First-principles data

[SevenNet-0 (machine-learned potential)] Mo5PtAl2 (P-4m2): shear modulus (Hill average) = 75.17 GPa, Young's modulus (Hill average) = 205.2 GPa, elastic constant C11 = 425.2 GPa, elastic constant C12 = 173.1 GPa, elastic constant C13 = 147.9 GPa, elastic constant C33 = 489.1 GPa